Q: What does DFT (PBEsol) give for the (1 0 0) surface of Ag-Cu compound Ag₂Cu₇ (C2/m, #12) (5.2 Å film)?
A: The density of states within about 0.2 eV of the Fermi energy is 0.328 states/eV per atom.

Task: estimate the SCAN+rVV10 result for a (1 1 0)-oriented lanthanum orthoniobate surface (Cmc2₁, #36) (7.6 Å film).
Answer: E_vac − E_VBM 6.01 eV

Task: estimate the GW (G0W0@PBEsol) result for Sr4PbSe5 (I4/m).
Answer: computed minimum vertical band gap 2.801 eV

Task: estimate the SOGGA result for the (1 1 0) surface of Nb-W-Mo compound NbW₂Mo (Fm3̄m, #225) (9.0 Å film) (remark: doubtful).
Answer: density of states within about 0.2 eV of the Fermi energy 0.715 states/eV per atom